First-principles data

orthorhombic Zr3Nb3Ir2 in Pmm2, no. 25 by DFT-HSE06 (remark: doubtful: it includes the strain energy of another functional's geometry) -> energy of formation -0.49 eV per atom
tetragonal BaCa3Te4 in P4/mmm, no. 123 by rev-vdW-DF2 -> energy of formation -1.71 eV per atom
Zr2Ta2SiGe in Imma by DFT (LDA) (remark: doubtful: it includes the strain energy of another functional's geometry) -> energy of formation -0.71 eV per atom
Sr2AgGa in Fm-3m by DFT (LDA) -> energy of formation -0.29 eV per atom